formula & symmetry & functional & result \\
\hline
Ba2CuF7 & C2/c, no. 15 & r²SCAN & density-of-states mass of conduction electrons 32 m_0; Nc at 300 K 4.6e+21 cm⁻³; ΔE to next CB 0.00 eV; mh* 23 m_0; density of states effective mass of holes 18 m_0; Nv at 300 K 1.9e+21 cm⁻³ \\
SrLaCrO4 & I4mm, no. 107 & r²SCAN+U & density-of-states mass of conduction electrons 0.73 m_0; Nc at 300 K 1.6e+19 cm⁻³; energy of the next same-spin conduction band above the lowest conduction band 0.51 eV; mh* 4.1 m_0; density of states effective mass of holes 6.9 m_0; Nv at 300 K 4.6e+20 cm⁻³ \\